PdCo₂RuGe₂ (space group P-6m2) by DFT-PBE => density 9.675 g/cm³, mean distance to the closest neighbouring atom 2.480 Å, lattice constant a 4.235 Å, cell length c 5.201 Å, average distance from the Ru site to its 11 nearest neighbors 2.644 Å
TaReS2Se2 (space group P-6m2) by DFT (LDA) => net spin moment 0.00 Bohr magnetons per atom